DFT (r2SCAN) predicts that YAlGe (Cmcm) has a shear modulus of 62 GPa and a Young's modulus of 150 GPa.
r²SCAN+rVV10 predicts that inverse spinel Zn2SnO4 (Imma) has a shear modulus of 65 GPa and a Young's modulus of 173 GPa.
r²SCAN+rVV10 gives Sn3Te2Se (P-3m1) a shear modulus of 32 GPa and a Young's modulus of 79 GPa.
DFT (r2SCAN) gives CaMg3Si4O12 (C2) a shear modulus of 66 GPa and a Young's modulus of 164 GPa.
r²SCAN+U predicts that LiMnVF6 (P321) has a shear modulus of 28 GPa and a Young's modulus of 75 GPa.
DFT (r2SCAN) predicts that Sc5Si3 (P6_3/mcm) has a shear modulus of 77 GPa and a Young's modulus of 180 GPa.
r²SCAN+rVV10 predicts that CuAsTe (Pnma) has a shear modulus of 23 GPa and a Young's modulus of 61 GPa.
DFT (r2SCAN) predicts that Y2InSe (P6_3/mmc) has a shear modulus of 34 GPa and a Young's modulus of 87 GPa.